{"formula": "LaPtSb", "sg": "F-43m, cubic", "xc": "DFT-PBEsol", "remark": "doubtful: the gap is so narrow that the bands may be inverted", "mean electron effective mass [m_e]": 0.03}
{"formula": "Fe6AlGaSi4", "sg": "I4/mmm, tetragonal", "case": "uniaxially strained by +3% along [001], zero transverse strain", "xc": "rSCAN", "density of states within about 0.4 eV of the Fermi level [states/eV per atom]": 0.583}
{"formula": "Y2O2ClBr", "sg": "P4mm, tetragonal", "xc": "DFT-PBEsol", "volume [Å³/atom]": 18}
{"formula": "Ge3As4", "sg": "I-43d", "xc": "SG4", "formation energy [eV/atom]": 0.2}
{"formula": "CaIr2O6", "sg": "P-31m, trigonal", "xc": "rSCAN", "net magnetic moment [μB/atom]": 0.4}
{"formula": "WMoPt2", "sg": "I4/mmm", "xc": "DFT-PBEsol", "elastic constant C13 [GPa]": 217.0, "elastic constant C33 [GPa]": 507.6, "elastic constant C44 [GPa]": 206.7, "Drude plasma energy (mean over directions) [eV]": 4.833, "Drude plasma energy (in the basal plane) [eV]": 4.532, "Drude plasma energy (along c) [eV]": 5.386}
{"formula": "NiAs-type ScTe", "sg": "P63/mmc", "case": "+2% biaxial strain in the (11-20) plane", "xc": "hybrid DFT (HSE06)", "volume [Å³/atom]": 26}
{"formula": "Cs3H2Br", "sg": "P-3m1, trigonal", "xc": "DFT (r2SCAN)", "volume [Å³/atom]": 38}
{"formula": "Sc2CoIn", "sg": "P4/mmm, tetragonal", "case": "-1.5% (100) biaxial strain, out-of-plane dimension fixed", "xc": "PET-OMat-S (machine-learned potential)", "remark": "without LO-TO splitting", "highest zone-center phonon frequency [cm-1]": 270}
{"formula": "LiZrSe2", "sg": "P-3m1, trigonal", "case": "-1.5% uniaxial strain parallel to [0001]", "xc": "r2SCAN+SOC", "volume [Å³/atom]": 20}
{"formula": "NbMoGe2", "sg": "Imm2, orthorhombic", "xc": "PET-OMat-S (machine-learned potential)", "bulk modulus [GPa]": 150}
{"formula": "CuFe2IO6", "sg": "R3", "xc": "DFT (r2SCAN)", "remark": "doubtful", "mean electron effective mass [m_e]": 3.76}